DFT results

Task: estimate the PBE+D3(BJ) result for Pt3TiSSe7 (Pm).
Answer: density 8.345 g/cm³, mean distance to the nearest neighbour 2.474 Å, lattice constant a 6.237 Å, lattice constant b 3.665 Å, lattice constant c 10.60 Å and β of the conventional cell 91.01 °

Q: What does r2SCAN give for Al2SrSi2 (P-3m1) ((0001) biaxial strain, ε = +3%)?
A: The density of states within about 0.2 eV of the Fermi level is 0.115 states/eV per atom.

Q: What does PET-MAD-S 1.6 (machine-learned potential) give for In2TlLiC2 (P-6m2)?
A: The bulk modulus is 33 GPa.

Q: What does MACE-MPA-0 (machine-learned potential) give for AsSbSeTe2 (Imm2) (remark: without LO-TO splitting)?
A: The top optical phonon is 152 cm-1.

Q: What does rev-vdW-DF2 give for SnGe3Se4 (Pm)?
A: The hole mass (harmonic mean over directions) is 0.416 m_e.

Q: What does PBE give for Mg3ZnO4 (Cmmm)?
A: The energy relative to the C2/m structure is 0.76 meV/atom, the shear modulus (Hill average) is 108.7 GPa and the Young's modulus (Hill average) is 264.6 GPa.

Task: estimate the PBE result for InBSb2 (R3m).
Answer: density of states within about 0.2 eV of the Fermi level 0.192 states/eV per atom and mean Fermi velocity 4.537 10⁵ m/s

Task: estimate the PBE+D3 result for aluminum (Al).
Answer: bulk modulus 84 GPa
As measured, it has a bulk modulus of 72.2 GPa (300 K).

Task: estimate the SevenNet-l3i5 (machine-learned potential) result for CoNiSi4 (C2/m) (-0.75% biaxial strain in the (001) plane).
Answer: volume 12.9 Å³/atom

Q: What does PBEsol give for CdCoTe2 (Cm)?
A: The volume is 27.8 Å³/atom.

Q: What does LDA give for lanthanum tantalate (LaTaO4) (P-4m2)?
A: The density is 8.845 g/cm³, the mean distance to the nearest neighbour is 2.151 Å, the lattice constant a is 3.581 Å, the lattice constant c is 5.619 Å and the mean distance from the La site to its 4 nearest neighbours is 2.280 Å.

Task: estimate the PBE result for scheelite-type hafnium germanate (ε_[100] = -1%, uniaxial).
Answer: energy relative to the unstrained cell 1.092 meV/atom and uniaxial stress, positive in tension -3.101 GPa